DFT results

At the ωB97M-V/SMD//B3LYP-D4 level, the Ge-Si scission intermediate (SiGe model cluster: GeH(OH)2-SiH3, etching species: HF2⁻, solvent: water) (3 further explicit waters, etchant at 1 mol/L, direct path with no adduct; at this point: with the bond broken and a new group on the center) shows an IAO atomic charge at the Ge centre of 1.54 e, a leaving-silicon IAO charge of -0.25 e and a Wiberg bond index of the newly formed Ge–F bond of 0.60.
At the ωB97M-V/SMD//B3LYP-D4 level, the second intermediate in the aqueous oxidation of the Ge-Si bond of Ge(GeH3)(SiH3)(OH)-SiH3 (a cluster model of SiGe) by HO2⁻ (3 further explicit waters, etchant at 1 mol/L, multistep oxidation; at this point: with the bond broken and nothing in its place) shows an IAO atomic charge at the Ge centre of -0.04 e and a leaving-silicon IAO charge of 1.01 e.